First-principles data

A neutral Te-site vacancy in LaYSbTe (R3m) (calculated in a cell of 28 atoms) was studied in HISS, where its average DOS within approximately ±0.4 eV of the Fermi level equals 0.366 states/eV per atom.

Y$_3$Ni$_2$AuIn$_3$ (P$\bar{6}$2m) was studied in AM05, where its calculated band-gap energy equals 0.00 eV.

Within HSE06, a substitutional Ga impurity at the W site in WMoS$_2$Se$_2$ (Pmn2$_1$) (sublattice concentration 1/4) (remark: doubtful: it includes the strain energy of another functional's geometry) is found to have a ΔE$_{sub}$ of 4.63 eV.

Within HSE06, a (11$\bar{2}$0) slab of CoPtNiAl (R3m) (8.1-Å-thick slab) (remark: doubtful) is found to have a vacuum work function of 4.32 eV.

Within r2SCAN, a (101) slab of Hf$_4$VGa$_3$ (I4/mcm) (11.6-Å-thick slab) is found to have a surface formation energy of 2.02 J/m².

A substitutional W impurity at the vanadium site in KVCl$_6$ (F$\bar{4}$3m) (sublattice concentration 1/4) was studied in PBEsol (remark: doubtful), where its ΔE$_{sub}$ equals 0.24 eV.

Within LDA, a (010) slab of Ca$_2$Ir$_2$InSn$_3$ (Cm) (8.7-Å-thick slab) is found to have a vacuum work function of 3.80 eV.

Nb$_3$Se (Pm$\bar{3}$n) was studied in MS-PBEl, where its calculated band-gap energy equals 0.00 eV.

Within MACE-MPA-0 (machine-learned potential), TiAg$_3$ (Fm$\bar{3}$m) is found to have a volume of 17.8 A^3/atom.

Within MEAM (force field), a (110) slab of CoPt$_2$ (I4/mmm) (5.7-Å-thick slab) is found to have a surface formation energy of 2.32 J/m².

Within PBEsol, a (100) slab of In$_2$AlN$_3$ (I$\bar{4}$m2) (5.1-Å-thick slab) is found to have a surface formation energy of 1.77 J/m².

Ag$_2$In$_2$SSe$_3$ (C2) was studied in PET-OMat-S (machine-learned potential), where its bulk modulus B$_0$ equals 45 GPa.